[TASK on r²SCAN+rVV10 geometries] ferroelectric Pca2_1 HfO2(001) film sandwiched between Ru(0001) electrodes under short-circuit conditions, 8 cation layers, hexagonal close-packed Ru strained into lattice match with the film, sharp-interface monodomain model, P relative to Fm-3m fluorite (remark: the same calculation in r2SCAN+rVV10 missed its lab check; the electrode is strained by up to 6.4%; includes any change in the interface's bonding): electron barrier change ΔΦ_n upon polarization switching (away from the electrode minus toward it) = -0.28 eV
[ωB97M(2)//PBE0-D3(BJ)] gas-phase reaction PH2(NH2) → PH2 + NH2 (remark: not checked against measurements): bond strength as the dissociation enthalpy at T = 298 K = 324.4 kJ mol⁻¹
[PBEsol] the (30-31)[1-210] symmetric tilt grain boundary in AlB2-type TiB2 (remark: not checked against measurements): work of separation = 6.27 J m⁻²
[PBE0-D3(BJ)//ωB97X-D3(BJ)] electron-induced ion-pair dissociation of gaseous SnCl4(NH3) into NH3⁺ and SnCl4⁻ (remark: not checked against measurements): 0 K thermochemical threshold energy = 8.14 eV
[ωB97M-V/SMD//B3LYP-D4 with no outer waters] aqueous [Ni(C2H3N3)(H2O)5]²⁺ ion, octahedral, triplet, ligand bound by 1 ring N, protonated at ring N; ligand, in any protonation state: 1,2,4-triazole: WBI(Ni–N_ring) = 0.23, Wiberg index of the nickel–water bond = 0.16
[HSE06 + Boltzmann transport with a constant mean free path] CsCl-type LuCd (Pm-3m), r2SCAN structure (remark: not checked against measurements): orbital MR (B ⊥ I, Bλ = 100 T nm, three-axis average) = 1.3 %, orbital MR (B ⊥ I, Bλ = 1000 T nm, three-axis average) = 23 %, longitudinal orbital MR (three-axis average, field × mean free path = 100 T nm) = 0.18 %, longitudinal orbital MR (three-axis average, field × mean free path = 1000 T nm) = 3.5 %
[LAK] Al on Ti's site in a stack of amorphous HfO2 between TiN(001) electrodes with 5.2 more O per nm², 0.9 Å from the electrode's outer plane at interface 1, at a site bonded to 5 N + 1 O, 8.6×10¹³ per cm² (remark: one site in one model; the defect moves or rebonds away from this site; includes another atom's leaving its site): charge state of the Al atom by Bader charge partitioning = 2.55 e
[r²SCAN+rVV10//rev-vdW-DF2] Ru(cymene)(tmm) adsorbed on Ru(0001), cymene: p-cymene, tmm: trimethylenemethane (remark: the same calculation in rev-vdW-DF2 missed its lab check): adsorption energy E_ads (negative = bound) = -2.28 eV, formation energy, ΔE_form, using solid Ru, CH4 gas and H2 gas as references = 13.79 eV
[r²SCAN+rVV10] amorphous Si40C44H60 (SiC:H, [H] = 42 at.%), reaction Si-CH3 + HCl → Si-Cl + CH4 of one molecule with one Si-CH3 bond, at one 1.87 Å bond picked for a low transition state, with the attacked Si bonded to 1 H and 3 C, and the leaving C to 3 H and 1 Si at angles of 107°, 112° and 114° to the bond (remark: the glass is a bond-switching model): zero-point energy correction to the pre-reaction complex energy (relative to the free gas and the empty glass) = 0.05 eV, ZPE correction to the TS energy (relative to the gas-phase molecule and the empty glass) = 0.08 eV, ΔE_ZPE for the reaction of the free gas with the empty glass, with the by-product removed to the gas phase = 0.08 eV
[HSE06-D3(BJ)//r²SCAN+rVV10 with a CCSD(T) cluster correction] otherwise H-covered Ge(110), reaction PH3(g) → PH2* + H* (dissociative adsorption) at two bonded surface atoms (bare Ge and bare Ge), 1.36 nm² cell (remark: r2SCAN+rVV10 missed its lab check on barriers): barrier height referenced to the adsorbed state = 1.04 eV, apparent barrier referenced to separated reactants = 0.13 eV, activation energy for the back reaction = 1.87 eV
[r²SCAN] cubic BAs (F-43m), boron-site vacancy, overall spin moment 3 μB when the defect charge is 0, 2 μB when it is -1 (remark: the spin is unsure; such values missed their lab check): 0 K emission peak width (FWHM) for capture of a CBM electron by the 0 charge state = 0.05 eV, luminescence band width at 0 K for capture of a hole by the defect with charge -1 = 0.11 eV
[B2GP-PLYP-D3(BJ)//ωB97X-D3(BJ)] gas-phase reaction e + OsF2 → OsF + F⁺ + 2e (remark: not checked against measurements; includes a large, rough spin-orbit shift): 0 K thermochemical threshold energy = 22.53 eV
[binary-encounter-Bethe (BEB) theory on Hartree-Fock orbitals with an ωB97M-V threshold] gaseous ZrF4(NH3), name: amminetetrafluorozirconium (remark: not checked against measurements; Hartree-Fock's electronic state may differ from DFT's): total ionization cross section at an incident electron energy of 200 eV = 8.79 Å², total ionization cross section at an incident electron energy of 500 eV = 5.80 Å², total ionization cross section at an incident electron energy of 1000 eV = 3.69 Å²
[r²SCAN on r²SCAN+rVV10 geometries] organosilica glass (SiCOH) with equimolar CH3 and Si (model composition Si22C22O33H66), reaction Si-O + H2 → Si-H + H-O of one molecule with one Si-O bond, average of 3 typical bonds (remark: the same calculation in r2SCAN+rVV10 missed its lab check on reaction energies; the glass is a bond-switching model): reaction energy relative to the gas-phase molecule and the pristine glass (negative = exothermic) = 1.30 eV
[vdW-DF2] GeI4 adsorbed on bare Cu(111), coverage 1.14 per nm², reacted: split into GeI (on Cu) and 3 × I (on Cu), 3 Ge-I bonds opened: length of the shortest adsorbate-to-surface Ge-Cu bond = 2.49 Å
[rev-vdW-DF2//r²SCAN+rVV10] α-AlF3(01-12) + 1 AlF3, reaction Al* + 3 F* + Al(CH3)3(g) → AlF2(CH3)(g) + AlF(CH3)2(g) at the added Al atom (originally bonded to 5 F), in-plane supercell area: 1.92 nm2 (remark: r2SCAN+rVV10 missed its lab check on which materials etch): overall reaction energy per atom removed = 2.42 eV
[HSE06] H interstitial near SiO2 on polar-face 4H-SiC, 1.5 Å into the amorphous SiO2 from interface 2, the C face, (000-1), of 4H-SiC against SiO2, bonded to 2 O at charge +1, bonded to 1 O at charge -1 (remark: one site in one model; the H stays a proton, with its electrons on the stack's own atoms; this method missed its lab check): isotropic C-13 hyperfine coupling of the atom with the most spin at charge state 0 = 117.3 MHz
[HSE06 on r²SCAN+rVV10 geometries] wurtzite Al0.75Sc0.25N alloyed with Ca and Zr at 4.17% and 4.17% of the cation sites, respectively, zero external stress, random alloy modelled by one Al32Sc12Zr2Ca2N48 SQS (remark: this method missed its lab check): calculated energy gap (counting any defect levels) = 4.11 eV
[ωB97X-D3(BJ)] gaseous WCp2H2, name: bis(cyclopentadienyl)dihydridotungsten: vibrational zero-point energy = 5.112 eV
[harmonic transition-state theory on optB88-vdW//rev-vdW-DF2] the reaction CH3OH* → CH3O* + H* on Mo(111) (remark: the same calculation in rev-vdW-DF2 missed its lab check on barriers): lg(k_fwd/s⁻¹) at 200 °C = 10.3, lg(k_fwd/s⁻¹) at 300 °C = 10.8, lg(k_fwd/s⁻¹) at 400 °C = 11.1, log10 of the site-normalized backward rate constant in s⁻¹ at unit coverages, 300 °C = -0.2, log10 of the reaction probability per gas-surface collision at 300 °C = 0.0
[PBEsol ΔSCF on r²SCAN+rVV10 geometries] fully H-covered 4H-SiC(0001) (one adatom on each surface Si site), F atom (bonded to Si of the surface; accepting an H bond from F) of reacted XeF2 (split into Xe (with no bond to the surface), HF (with H from the slab, with no bond to the surface) and F (on Si)), at a coverage of 1.02/nm² (remark: not checked against measurements; other products may be lower): ΔBE(F 1s) vs. F bonded to Xe in XeF2(g) = -0.21 eV
[RPBE ΔSCF on r²SCAN+rVV10 geometries] clean (111) surface of iridium, O atom (bonded to H and C, and to Ir of the surface; donating an H bond to O) of intact adsorbed hexafluoroacetylacetone (enol), at a coverage of 0.98/nm² (remark: not checked against measurements): core-level O 1s binding-energy shift (relative to O bonded to H and C in gaseous Hhfac, after adding the adsorbate-free surface's work function) = -2.70 eV
[HSE06-D3(BJ)//r²SCAN+rVV10 with a CCSD(T) cluster correction] β-Si3N4(0001) slab with 6.0 NH2 and 6.0 NH surface sites per nm², reaction N-SiH2(NEt2)* + NH2 → N-SiH(NEt2)* + NH3 (hydrogen abstraction by a radical; following N-H* + SiH2(NEt2)2 → N-SiH2(NEt2)* + HNEt2; the grafted Si is bonded to one NH of the surface), computational cell spanning 1.50 nm^2 (remark: not checked against measurements; no other adsorption site was searched): E(pre-reaction complex) − E(surface) − E(gas-phase reactant) = -0.21 eV
[scalar-relativistic MP2] an isolated pair of neutral He and Pd atoms, lowest electronic state found, relative to the separate atoms (remark: not checked against measurements): interatomic potential energy U(r) at r = 1.3 Å = 2.624 eV, interatomic potential energy U(r) at r = 1.4 Å = 1.424 eV, interatomic potential energy U(r) at r = 1.5 Å = 0.760 eV, interatomic potential energy U(r) at r = 1.6 Å = 0.404 eV, interatomic potential energy U(r) at r = 1.8 Å = 0.127 eV, interatomic potential energy U(r) at r = 2 Å = 0.058 eV
[r²SCAN] monoclinic HfO2 (P2_1/c), interstitial carbon, charge +1, C1 symmetry, local vibrational mode: the highest of 2 (remark: its lab check passed, but had no case like this): Δω_harm (¹²C→¹³C at defect C) = -27.3 cm^-1
[r²SCAN+rVV10] zincblende AlN with 8.33% In cation substitution, zero external stress, random alloy modelled by one Al44In4N48 SQS (remark: not checked against measurements): energy difference from the wurtzite phase, E − E_wurtzite = 40.2 meV per formula unit
[r²SCAN] gallium nitride GaN (P6_3mc), wurtzite phase, strained uniaxially along the (10-10) normal, zero transverse strain: frequency of the softest non-translational phonon mode in a small supercell under 15% tensile strain (negative values denote imaginary modes) = 3.14 THz
[LDA] wurtzite ZnO with Cd on 25% of the cation sites, (0001) film at -2% biaxial strain, one quasi-random Zn36Cd12O48 cell (remark: not checked against measurements; the gap is narrow, which makes responses unsure): static dielectric constant in the c-plane, strain-clamped = 11.25, c-axis static dielectric constant, strain-clamped = 11.53
[optB86b-vdW] antiparallel bilayer of GaS on H-MoTe2 in AbA CbbC stacking, registry given bottom first, anions in caps, strained to a shared lattice constant a (remark: not checked against measurements): VBM energy with the top-side vacuum level set to zero = -5.075 eV, E_CBM w.r.t. the vacuum above the top surface = -4.013 eV
[a mean-field microkinetic model on r²SCAN+rVV10//rev-vdW-DF2 (worse than guessing on published processes)] thermal ALD, film: NiSi2, starting surface: NiSi2(111), Si-terminated, pulse sequence: NiCl2, SiH3N(CH3)2, doses: 10 Pa for 2 s then 100 Pa for 10 s, with 5 s purges (remark: this model missed its lab check; growth from the precursor alone may be false; some by-products' volatility is assumed; saturation is unsure, as dense layers rebuild the surface; a dose's limit may be the assumed depth at some temperatures): ALD window lower temperature limit, 50–400 °C scan = 200 °C, top of the ALD temperature window over a 50 to 400 °C sweep = 400 °C
[HSE06] O-site F dopant in a-Ga2O3 (remark: a learned potential made the glass; not checked against measurements): standard deviation over sites of the reaction energy for filling the O vacancy from ½F2 (charge 0 when empty, +1 when filled, Fermi level at the CBM) = 0.31 eV, standard deviation over sites of the reaction energy for filling the O vacancy from ½F2 (charge +2 when empty, +1 when filled, Fermi level at the CBM) = 0.59 eV
[r²SCAN+rVV10] one Ca atom on suspended single-layer 1H-MoS2 with a vacancy cluster of one Mo plus three nearest-neighbour S atoms, cut from the top face (remark: this method missed its lab check): −ΔE_ads at the most stable site, relative to the free atom = 4.38 eV, energy at the top of the pass-through barrier, relative to the atom far from the sheet = -3.07 eV, formation energy at the most stable site, referenced to bulk Ca = -2.15 eV, energy of the penetration transition state referenced to bulk Ca = -0.83 eV, ΔE_min (ref. adatom on pristine sheet) = -2.62 eV, energy at the top of the pass-through path measured from the adatom state on the pristine monolayer = -1.31 eV